Calculated properties

crystal, symmetry, system, method, remark, common logarithm of the equilibrium S-to-host atom ratio in solid solution at 100 °C, common logarithm of the equilibrium S-to-host atom ratio in solid solution at 400 °C, common logarithm of the equilibrium S-to-host atom ratio in solid solution at 800 °C
W, "Pm-3n, no. 223", "interstitial S atom (S(i)), P_S2 = 1 bar, solid solution only, compounds not considered", RPBE on rescaled r2SCAN geometries, not checked against measurements, -52.1, -31.3, -21.6
IrO2, P42/mnm, "interstitial S, S takes a site of O and pushes that atom out, under 1 bar of S2, if no compound forms", r2SCAN+rVV10 on rescaled r2SCAN geometries, not checked against measurements, -53.4, -32.0, -22.1
RuO2, P42/mnm, "interstitial S, under 1 bar of S2, if no compound forms", PBEsol on rescaled r2SCAN geometries, "not checked against measurements; run without spin, though r2SCAN would give the crystal moments", -47.0, -28.5, -20.0